First-principles data

We ran r2SCAN+rVV10 on selenium-site iodine in alpha-GeSe and found that its d_NN(I–Ge) at q = +1 is 2.81 Å and its I off-site displacement, q = +1 is 0.07 Å.